At the r2SCAN level, hexagonal ZrTaAlC (P$\bar{6}$m2, No. 187) shows a plasma frequency of 3.43 eV, a rms Fermi velocity of 4.00 ×10⁵ m/s, a resistivity times mean free path of 18.9 ×10⁻¹⁶ Ω m², a lowest plasma frequency of 2.91 eV, a highest plasma frequency of 3.66 eV and a resistivity times mean free path along best axis of 18.0 ×10⁻¹⁶ Ω m². At the r2SCAN level, tetragonal VCrB$_4$ (I$\bar{4}$m2, No. 119) shows a plasma frequency of 3.41 eV, a rms Fermi velocity of 3.38 ×10⁵ m/s, a resistivity times mean free path of 15.4 ×10⁻¹⁶ Ω m², a lowest plasma frequency of 1.35 eV, a highest plasma frequency of 4.06 eV and a resistivity times mean free path along best axis of 10.9 ×10⁻¹⁶ Ω m².